| crystal | symmetry | method | ΔE_f [eV/atom] | experiment |
|---|---|---|---|---|
| LiOH·H2O | C2/m | optB86b-vdW | -1.35 | formation enthalpy = -790.5 kJ/mol for LiOH(H2O), or -1.365 eV/atom (298 K) |